crystal	symmetry	functional	average nearest-neighbor distance at the 3-coordinate Sc site [angstrom]
ScB2N3	Cm	PBE+D3(BJ)	2.105
ScB3N4	C2/m	r²SCAN+D3(BJ)	2.132